First-principles data

hybrid DFT (HSE06) predicts that Ru on In's site in bixbyite In2O3 (Ia-3) (charge +2, spin 3/2, on the In site with 6 O at a mean 2.18 Å, about S6 symmetry, nucleus: In with 6 O at 2.11 to 2.24 Å, 3.85 Å from the atom with the most spin, mean of 6 alike) has a NQCC of ¹¹⁵In of -140 MHz, a η of 0.30, a spin-up minus spin-down electron count in the atom's Voronoi cell of 0.001 electrons, a Np↑ − Np↓ in the atom's PAW sphere of 0.001 electrons and a Nd↑ − Nd↓ in the atom's PAW sphere of 0.001 electrons.